DFT results

* amorphous SiO$_{2}$ with 4.1 OH/nm², tetrakis(dimethylamido)zirconium adsorbed on a full inhibitor layer of bis(dimethylamino)dimethylsilane (bound by SiMe2(NMe2)2 + H* → SiC4H12N* + C2H7N; 2.1 per nm²), less one molecule per cell,, 10 Pa gas pressure, 1.45 nm² cell: transition-state theory on HSE06-D3(BJ)//r2SCAN+rVV10 (remark: not checked against measurements; one patch of a glass that a learned potential made; the reference layer relaxed to a lower form; the slab has a lower form; with estimated vibrations) log₁₀ of the equilibrium fractional surface coverage of the undissociated molecule at 250 °C, reactions excluded -7.0